DFT results

1. KLiPuO3 in P2_1/m: r2SCAN electron density of states mass 12 m_e, effective density of conduction states at 300 K 1.1e+21 per cm³, distance to the next conduction band of its spin 0.00 eV, distance to the conduction bottom of the other spin 1.19 eV, hole mass 2.3 m_e, hole density of states mass 4.2 m_e
2. ScCuZn in P-62m: r2SCAN unscreened plasma energy of free electrons 4.81 eV, least unscreened plasma energy over polarisations 4.17 eV, lowest plasmon 12.99 eV, sunlight absorbed by an opaque piece 37 %, daylight through a 10 nm film 24 %, width of hyperbolic range 0.00 eV
3. C15H11CrNO3 in P-1: r2SCAN+rVV10 energy above hull 288 meV/atom, cohesive energy 5.28 eV/atom, density 1.63 g/cm³
4. C4H5O4NS in P-1: r2SCAN+rVV10 mean Bader basin volume (C) 8.4 Å³, mean Bader basin volume (H) 5.1 Å³, mean Bader basin volume (O) 16.9 Å³, mean Bader basin volume (N) 13.8 Å³, mean Bader basin volume (S) 4.1 Å³
5. K2ReCl4F2 in I4/mmm: r2SCAN+rVV10 shifted to the HSE06 gap onset of direct absorption at 1 per μm 3.50 eV, calculated onset above band gap 0.69 eV, onset of direct absorption at 10 per μm 3.53 eV, direct absorption at 589 nm 0.00 per μm, efficiency of an ideal solar cell 0.5 μm thick by direct absorption 1.0 %
6. Ag in P6/mmm: r2SCAN nearest neighbours (Ag–Ag) 2.70 Å
7. HgAu2Te2 in C2/m: r2SCAN+rVV10 mean Bader basin volume (Hg) 25.3 Å³, mean Bader basin volume (Au) 28.8 Å³, mean Bader basin volume (Te) 30.8 Å³
8. KBaUO4 in I4mm: r2SCAN+U sizes of spin moments (with spin-orbit coupling, U) 0.81 μB
9. C8H6Br2O4 in P2_1/c: r2SCAN+rVV10 elastic constant (C11) 34.2 GPa, elastic constant (C12) 8.7 GPa, elastic constant (C13) 8.7 GPa, elastic constant (C22) 17.7 GPa, elastic constant (C23) 14.5 GPa, elastic constant (C33) 19.5 GPa
10. LiVSi2O6 pyroxene: r2SCAN+U elastic constant (C46) -13.4 GPa
11. ScZr in Pmmn: r2SCAN resistivity times mean free path along worst axis 19.0 ×10⁻¹⁶ Ω m²
12. Heusler TmAu2In in Fm-3m: r2SCAN mean Bader charge (Tm) 1.72 e, mean Bader charge (Au) -1.09 e, mean Bader charge (In) 0.46 e
13. rutile-type OsO2: r2SCAN field gradient Vzz (O) -2.26 ×10²¹ V/m², field gradient's asymmetry (O) 0.41, quadrupole coupling size (O) 1.40 MHz, highest NQR line (O) 0.407 MHz
14. C14H10F6N2 in P-1: r2SCAN+rVV10 shifted to the HSE06 gap refractive index at 589 nm (at 52° from a) 1.54, refractive index at 589 nm (at 41° from a) 1.63, refractive index at 589 nm (at 36° from b) 1.86
15. C6H14Cl6N2Pt in R-3m: HSE06 calculated least direct gap 3.36 eV, calculated band gap with spin-orbit coupling 3.27 eV, calculated least direct gap with spin-orbit coupling 3.27 eV
16. LiTa3O8 in Pmma: r2SCAN energy above hull 33 meV/atom, cohesive energy 7.02 eV/atom, density 7.63 g/cm³, formation energy with spin-orbit coupling -3.002 eV/atom
17. TbPt2Sn in P6_3/mmc: r2SCAN resistivity times mean free path along worst axis 23.6 ×10⁻¹⁶ Ω m²
18. CuZn2GaTe4 in I-42m: r2SCAN+rVV10 electron mass (in the ab plane) 0.22 m_e, electron mass (along c) 0.26 m_e
19. C15H19NO2S in P-1: r2SCAN+rVV10 energy above hull 183 meV/atom, cohesive energy 4.70 eV/atom, density 1.45 g/cm³
20. BaCuPdF6 in C2: r2SCAN+U energy above hull 53 meV/atom, density 4.73 g/cm³
21. Ni2RhPtGe2 in P4mm: r2SCAN shear modulus 60.9 GPa, Young's modulus 166 GPa, Poisson ratio 0.37, density 11.7 g/cm³, hydrostatic bulk modulus 207 GPa, universal anisotropy index 0.57
22. Ca2Rh3Al9 in Cmcm: r2SCAN interband ε2 (0.5 eV) 75, interband ε2 (0.75 eV) 47, interband ε2 (1 eV) 28, interband ε2 (1.25 eV) 15, interband ε2 (1.5 eV) 9.6, interband ε2 (2 eV) 11
23. Sr3VSi2O8 in P-3m1: r2SCAN+U largest spin moment within a sphere 2.22 μB
24. AgNiBr4 in P2/m: r2SCAN+U+rVV10 resistivity times mean free path along worst axis 73.5 ×10⁻¹⁶ Ω m², spin polarisation of current -99 %